Simulation summary

harmonic transition-state theory on rev-vdW-DF2 predicts that Si₃H₈* → SiH₃SiHSiH₃* + H* on NiSi(111) (Ni/Si-terminated) with 1.3 nm⁻² of preadsorbed N,N'-diisopropylacetamidinate (1.54 nm² cell, iPr-amd: N,N'-diisopropylacetamidinate) (remark: this method missed its lab check on clean surfaces' barriers; an adsorbed state may be short-lived; only a state on top of the layer, and a chemisorbed one may have been missed; it may split as it lands; a lower path, on which other bonds change too, may exist) has a log10 of the forward rate constant in s⁻¹ (200 °C) of 7.1, a log10 of the forward rate constant in s⁻¹ (300 °C) of 7.9 and a log10 of the forward rate constant in s⁻¹ (400 °C) of 8.4.
harmonic transition-state theory on RPBE//rev-vdW-DF2 gives the reaction MoF6* + H* → MoF5* + HF* on Si-terminated Mo3Si(110) precovered with 14.8 H per nm² (1.35 nm² cell) (remark: the layer rearranges into a higher form than its reference, and a lower one may exist; may be too fast, as any rise to the separated fragments isn't counted) a log10 of the forward rate constant in s⁻¹ (200 °C, per site at unit coverages) of -8.5, a log10 of the forward rate constant in s⁻¹ (300 °C, per site at unit coverages) of -4.7 and a log10 of the forward rate constant in s⁻¹ (400 °C, per site at unit coverages) of -2.1.
harmonic transition-state theory on optB88-vdW//rev-vdW-DF2 predicts that Mo(acac)3* → Mo(acac)2* + acac* on B-precovered Mo(110) (24.0 B/nm²) (1.75 nm² cell, acac: acetylacetonate) (remark: the same calculation in rev-vdW-DF2 missed its lab check on clean surfaces' barriers; the search may have missed a lower arrangement of the layer; DFT didn't follow the whole path; may be too fast, as any rise to the separated fragments isn't counted) has a log10 of the forward rate constant in s⁻¹ (200 °C) of 9.5, a log10 of the forward rate constant in s⁻¹ (300 °C) of 10.6, a log10 of the forward rate constant in s⁻¹ (400 °C) of 11.4 and a log10 of the reaction probability per collision from the gas (300 °C) of 0.0.
harmonic transition-state theory on r²SCAN+rVV10//rev-vdW-DF2 predicts that HCHO* → HCO* + H* on EtCp-precovered Ir(111) (1.9 EtCp/nm²) (supercell area of 1.61 nm²) (remark: the same calculation in rev-vdW-DF2 missed its lab check on clean surfaces' barriers; the saddle is mainly another motion than the bond's breaking) has a log10 of the forward rate constant in s⁻¹ (200 °C) of 12.2, a log10 of the forward rate constant in s⁻¹ (300 °C) of 12.3, a log10 of the forward rate constant in s⁻¹ (400 °C) of 12.4 and a log10 of the backward rate constant in s⁻¹ (300 °C, per site at unit coverages) of 6.8.
harmonic transition-state theory on r²SCAN+rVV10//rev-vdW-DF2 predicts that the reaction Ru(C6H6)(chd)* → Ru(chd)* + C6H6* on Al-terminated RuAl(100) precovered with 16.1 H per nm² (1.61 nm² cell, chd: 1,3-cyclohexadiene) (remark: the same calculation in rev-vdW-DF2 missed its lab check on clean surfaces' barriers; DFT didn't follow the whole path; may be too fast, as any rise to the separated fragments isn't counted) has a log10 of the forward rate constant in s⁻¹ (200 °C) of 0.2, a log10 of the forward rate constant in s⁻¹ (300 °C) of 2.5 and a log10 of the forward rate constant in s⁻¹ (400 °C) of 4.1.
harmonic transition-state theory on optB88-vdW//rev-vdW-DF2 predicts that the H-transfer step from adsorbed CH₃C(O)CHC(CH₂)O to the Rh(100) surface, CH₃C(O)CHC(CH₂)O* → CH₂C(O)CHC(CH₂)O* + H* (remark: the same calculation in rev-vdW-DF2 missed its lab check on barriers) has a log10 of the forward rate constant in s⁻¹ (200 °C) of 10.5, a log10 of the forward rate constant in s⁻¹ (300 °C) of 10.9, a log10 of the forward rate constant in s⁻¹ (400 °C) of 11.2 and a log10 of the backward rate constant in s⁻¹ (300 °C, per site at unit coverages) of 6.5.
harmonic transition-state theory on RPBE//rev-vdW-DF2 predicts that the reaction Cu(P(CH3)3)(Cp)* → Cu(P(CH3)3)* + (Cp)* on Al-terminated θ-CuAl2(001) precovered with 2.7 CH3CH(CH2)CH3 per nm² (supercell area of 1.83 nm²) (remark: the surface itself rearranges; a bond is so stretched that an adsorbate may be little more than its pieces; the layer rearranges into a higher form than its reference, and a lower one may exist; the saddle has no imaginary mode on a rigid slab; the search may have missed a lower arrangement of the layer; may be too fast, as any rise to the separated fragments isn't counted; the reactant is unbound in this method, so this means little) has a log10 of the forward rate constant in s⁻¹ (200 °C) of 10.5, a log10 of the forward rate constant in s⁻¹ (300 °C) of 10.8 and a log10 of the forward rate constant in s⁻¹ (400 °C) of 11.1.
harmonic transition-state theory on rev-vdW-DF2 predicts that CH₃OH* → CH₂OH* + H* on Ru(0001) at a MeCp precoverage of 1.9 nm⁻² (supercell area of 1.59 nm²) (remark: this method missed its lab check on clean surfaces' barriers) has a log10 of the forward rate constant in s⁻¹ (200 °C) of 6.7, a log10 of the forward rate constant in s⁻¹ (300 °C) of 7.6, a log10 of the forward rate constant in s⁻¹ (400 °C) of 8.2 and a log10 of the backward rate constant in s⁻¹ (300 °C, per site at unit coverages) of 4.4.
harmonic transition-state theory on r²SCAN+rVV10//rev-vdW-DF2 gives the reaction H2* + Cl* → HCl* + H* on Al-terminated D023-ZrAl3(110) (remark: the same calculation in rev-vdW-DF2 missed its lab check on barriers; DFT didn't follow the whole path) a log10 of the forward rate constant in s⁻¹ (200 °C, per site at unit coverages) of -6.0, a log10 of the forward rate constant in s⁻¹ (300 °C, per site at unit coverages) of -3.3, a log10 of the forward rate constant in s⁻¹ (400 °C, per site at unit coverages) of -1.4 and a log10 of the backward rate constant in s⁻¹ (300 °C, per site at unit coverages) of 10.3.
harmonic transition-state theory on RPBE//rev-vdW-DF2 predicts that the reaction AlH3(N(CH3)3)* → AlH3* + N(CH3)3* on Al/Ni-terminated NiAl(110) precovered with 2.4 dmap per nm² (1.64 nm² cell, dmap: 1-dimethylamino-2-propoxide) (remark: the layer has a lower arrangement that the search missed; the barrier may be far too high, as the path may not begin at the reactant's lowest pose; may be too fast, as any rise to the separated fragments isn't counted) has a log10 of the forward rate constant in s⁻¹ (200 °C) of -2.3, a log10 of the forward rate constant in s⁻¹ (300 °C) of 0.3 and a log10 of the forward rate constant in s⁻¹ (400 °C) of 2.1.
harmonic transition-state theory on RPBE//rev-vdW-DF2 gives the reaction SiH4* → SiH3* + H* on Si/Ti-terminated C54-TiSi2(131) (axes a < b < c) a log10 of the forward rate constant in s⁻¹ (200 °C) of 12.9, a log10 of the forward rate constant in s⁻¹ (300 °C) of 13.0, a log10 of the forward rate constant in s⁻¹ (400 °C) of 13.0, a log10 of the backward rate constant in s⁻¹ (300 °C, per site at unit coverages) of 7.9 and a log10 of the reaction probability per collision from the gas (300 °C) of -0.1.
harmonic transition-state theory on RPBE//rev-vdW-DF2 predicts that scission of surface-bound CCN into surface-bound CN and a carbon adatom on Pt(111) has a log10 of the forward rate constant in s⁻¹ (200 °C) of -3.4, a log10 of the forward rate constant in s⁻¹ (300 °C) of -0.6, a log10 of the forward rate constant in s⁻¹ (400 °C) of 1.5 and a log10 of the backward rate constant in s⁻¹ (300 °C, per site at unit coverages) of 6.0.
harmonic transition-state theory on optB88-vdW//rev-vdW-DF2 gives the Si₃H₈* + Cl* → SiH₃SiH₂SiH₂* + HCl* step on Si-terminated TaSi₂(10-12) bearing a Cl precoverage of 7.9 atoms per nm² (supercell area of 1.53 nm²) (remark: the same calculation in rev-vdW-DF2 missed its lab check on clean surfaces' barriers; the surface itself rearranges; the layer rearranges into a lower form than its reference; an adsorbed state may be short-lived; it may split as it lands; the layer has a lower arrangement that the search missed; the barrier may be too high, as the path starts above the reactants' lowest state; the layer rearranges into a higher form than its reference, and a lower one may exist; may include a further rebuilding of the surface; may be too fast, as any rise to the separated fragments isn't counted) a log10 of the forward rate constant in s⁻¹ (200 °C, per site at unit coverages) of -12.0, a log10 of the forward rate constant in s⁻¹ (300 °C, per site at unit coverages) of -7.9 and a log10 of the forward rate constant in s⁻¹ (400 °C, per site at unit coverages) of -5.0.
harmonic transition-state theory on rev-vdW-DF2 gives SiHCl₃* → SiHCl₂* + Cl* on CoSi(100) (Co/Si-terminated) with 1.3 nm⁻² of preadsorbed N,N'-diisopropylacetamidinate (1.56 nm² cell, iPr-amd: N,N'-diisopropylacetamidinate) (remark: this method missed its lab check on clean surfaces' barriers; the saddle is mainly another motion than the bond's breaking) a log10 of the forward rate constant in s⁻¹ (200 °C) of 11.7, a log10 of the forward rate constant in s⁻¹ (300 °C) of 11.9, a log10 of the forward rate constant in s⁻¹ (400 °C) of 12.0 and a log10 of the backward rate constant in s⁻¹ (300 °C, per site at unit coverages) of -3.1.
harmonic transition-state theory on optB88-vdW//rev-vdW-DF2 gives splitting of chemisorbed MoOBr₄ into adsorbed MoOBr₃ and a bromine adatom on Si-terminated Mo₅Si₃(110) (remark: the same calculation in rev-vdW-DF2 missed its lab check on barriers) a log10 of the forward rate constant in s⁻¹ (200 °C) of 12.0, a log10 of the forward rate constant in s⁻¹ (300 °C) of 12.1, a log10 of the forward rate constant in s⁻¹ (400 °C) of 12.2, a log10 of the backward rate constant in s⁻¹ (300 °C, per site at unit coverages) of 1.1 and a log10 of the reaction probability per collision from the gas (300 °C) of 0.0.
harmonic transition-state theory on rev-vdW-DF2 predicts that the reaction SiFCH3* → CH3* + SiF* on Si-terminated HfSi(210) (axes b < c < a) (remark: this method missed its lab check on barriers) has a log10 of the forward rate constant in s⁻¹ (200 °C) of -0.8, a log10 of the forward rate constant in s⁻¹ (300 °C) of 1.6, a log10 of the forward rate constant in s⁻¹ (400 °C) of 3.4 and a log10 of the backward rate constant in s⁻¹ (300 °C, per site at unit coverages) of 9.7.
harmonic transition-state theory on r²SCAN+rVV10//rev-vdW-DF2 predicts that the reaction Al(CH3)Cl* → AlCl* + CH3* on Al-terminated Ni2Al3(10-11) (remark: the same calculation in rev-vdW-DF2 missed its lab check on barriers; the barrier may be too low, as DFT didn't follow the whole path) has a log10 of the forward rate constant in s⁻¹ (200 °C) of 8.7, a log10 of the forward rate constant in s⁻¹ (300 °C) of 9.4, a log10 of the forward rate constant in s⁻¹ (400 °C) of 9.8 and a log10 of the backward rate constant in s⁻¹ (300 °C, per site at unit coverages) of 5.7.
harmonic transition-state theory on rev-vdW-DF2 gives the reaction Ti(N(CH3)2)2Cl2* + H* → Ti(N(CH3)2)2Cl* + HCl* on Al-terminated γ-TiAl(110) precovered with 6.6 H per nm² (supercell area of 1.37 nm²) (remark: this method missed its lab check on clean surfaces' barriers; the layer rearranges into a lower form than its reference; the layer has a lower arrangement that the search missed; only an estimate, as no saddle converged; may be too fast, as any rise to the separated fragments isn't counted) a log10 of the forward rate constant in s⁻¹ (200 °C, per site at unit coverages) of -7.8, a log10 of the forward rate constant in s⁻¹ (300 °C, per site at unit coverages) of -4.1 and a log10 of the forward rate constant in s⁻¹ (400 °C, per site at unit coverages) of -1.4.
harmonic transition-state theory on r²SCAN+rVV10//rev-vdW-DF2 predicts that Si₃H₈* → SiH₃SiH₂* + SiH₃* on silicon-terminated tetragonal WSi₂(112) with 9.6 preadsorbed CO/nm² (supercell area of 1.24 nm²) (remark: the same calculation in rev-vdW-DF2 missed its lab check on clean surfaces' barriers; the surface itself rearranges; the layer rearranges into a lower form than its reference; the layer has a lower arrangement that the search missed; counts from the reactant's rearranged layer; the search may have missed a lower arrangement of the layer; may include a further rebuilding of the surface; the layer is metastable; a lower path may have been missed; no saddle, and the path may rise further) has a log10 of the forward rate constant in s⁻¹ (200 °C) of -16.9, a log10 of the forward rate constant in s⁻¹ (300 °C) of -11.6 and a log10 of the forward rate constant in s⁻¹ (400 °C) of -7.8.
harmonic transition-state theory on rev-vdW-DF2 predicts that the surface reaction HfI* ⟶ Hf* + I* on the Hf/N-terminated HfN(100) slab (remark: this method missed its lab check on barriers) has a log10 of the forward rate constant in s⁻¹ (200 °C) of 7.2, a log10 of the forward rate constant in s⁻¹ (300 °C) of 8.1, a log10 of the forward rate constant in s⁻¹ (400 °C) of 8.8 and a log10 of the backward rate constant in s⁻¹ (300 °C, per site at unit coverages) of 12.5.
harmonic transition-state theory on RPBE//rev-vdW-DF2 gives the TiCl₄* + H* → TiCl₃* + HCl* step on Al-terminated Al₃Ti(110) bearing a H precoverage of 17.1 atoms per nm² (supercell area of 1.4 nm²) (remark: an adsorbed state may be short-lived; the barrier may be far too high, as the path may not begin at the reactant's lowest pose; the surface itself rearranges; the layer rearranges into a higher form than its reference, and a lower one may exist; the search may have missed a lower arrangement of the layer; may be too fast, as any rise to the separated fragments isn't counted) a log10 of the forward rate constant in s⁻¹ (200 °C, per site at unit coverages) of -14.1, a log10 of the forward rate constant in s⁻¹ (300 °C, per site at unit coverages) of -9.4 and a log10 of the forward rate constant in s⁻¹ (400 °C, per site at unit coverages) of -6.0.
harmonic transition-state theory on RPBE//rev-vdW-DF2 gives the surface reaction COOH_ads → CO₂_ads + H_ads on Ti₅Si₃(0001), Si/Ti termination (remark: the program warned about an electronic state) a log10 of the forward rate constant in s⁻¹ (200 °C) of 8.7, a log10 of the forward rate constant in s⁻¹ (300 °C) of 9.5, a log10 of the forward rate constant in s⁻¹ (400 °C) of 10.0 and a log10 of the backward rate constant in s⁻¹ (300 °C, per site at unit coverages) of -6.8.